Crystal, Symmetry, System, Method, Remark, Result
Cu2Sb2O2SSe, P4mm, -, rev-vdW-DF2, doubtful: the gap is so narrow that the bands may be crossed or inverted, calculated band gap 0.13 eV
NiIr2Si2, P-3m1, on the lattice of RuIr2Si2, GGA-PBEsol, -, density of states within about 0.2 eV of the Fermi level 0.567 states/eV per atom
NbTe4W, Cmm2, -, HSE, doubtful: it includes the strain energy of another functional's geometry, formation energy -0.33 eV per atom
AgV3, Pm-3m, at 2.5 GPa, r²SCAN, -, lattice constant a 3.836 Å; density 7.666 g/cm³; mean distance to the nearest neighbour 2.713 Å; shortest distance from V to its first shell of neighbours 2.713 Å; longest distance from V to its first shell of neighbours 2.713 Å; change in volume -1.343 %